GGA-PBE predicts that trigonal SnZrSi₂O₈ in P3m1, #156 has a mean electron effective mass of 1.20 m_e.